rev-vdW-DF2 predicts that OH adsorbed on the MeCp-precovered Ir(211) surface (1.6 MeCp/nm²) (slab area 1.82 × 10⁻¹⁴ cm² per cell) (remark: this method missed its lab check on clean surfaces; the clean surface's cell may differ in width) has a ΔΔE_ads vs. clean surface (positive = weaker binding) of 0.06 eV.

RPBE//rev-vdW-DF2 gives chd adsorbed on Ru(0001) precovered with 11.8 F per nm² (1.02 nm² cell, chd: 1,3-cyclohexadiene) (remark: the same calculation in rev-vdW-DF2 missed its lab check on clean surfaces; includes a transfer of charge that depends on the cell, and is probably overstated; it binds differently on the clean surface) a ΔΔE_ads vs. clean surface (positive = weaker binding) of 0.28 eV.